Calculated properties

ordered BeSe0.5Te0.5 in I-42d, #122
functional: SevenNet-l3i5 (machine-learned potential)
bulk modulus B: 56 GPa

Fe2Pt3Al(010) surface in Cmmm, #65, 5.8 Å thick
functional: r2SCAN
remark: doubtful: it includes the strain energy of another functional's geometry
surface energy γ: 1.94 J/m^2